At the PBEsol on HSE06 geometries level, the W_Hf–O_i complex in monoclinic HfO2 in P2_1/c (charge +1, spin 1/2, about C1 symmetry, nucleus: Hf with 8 O at 2.02 to 2.48 Å, 2.17 Å from the atom with the most spin) (remark: this charge is never the stable one; the isotropic part lacks core polarization) shows a Hf-177 isotropic HFCC of -16.9 MHz and a ¹⁷⁷Hf dipolar HFC A_dip (A∥ = A_iso + 2A_dip) of -0.51 MHz.